Computed values

| Crystal | Space group | Functional | net magnetization [Bohr magnetons per atom] |
|---|---|---|---|
| manganese vanadium selenide (MnVSe4) | C2/m, monoclinic | r2SCAN+rVV10 | 0.7 |
| CuSnF6 | C2/c | r2SCAN+U | 0.0 |
| bismuth americium ruthenium oxide (BiAm3Ru4O14) | R-3m, rhombohedral | r2SCAN | 0.6 |
| intermetallic MnIr6Al5 | Cmmm, orthorhombic | r2SCAN | 0.4 |